1. rhombohedral magnesium zinc oxide (Mg<sub>4</sub>Zn<sub>3</sub>O<sub>7</sub>) (R-3m), ordered R-3m structure with 29% unlike-atom pairs: r2SCAN energy relative to the R-3m order with 14% unlike pairs -0.968 meV/atom
2. rhombohedral molybdenum tungsten boride (MoWB<sub>4</sub>) (R-3m), ordered R-3m structure with 0% unlike-atom pairs: vdW-DF-C09 (remark: doubtful: it includes the strain energy of another functional's geometry) energy relative to the R-3m order with 14% unlike pairs 1.037 meV/atom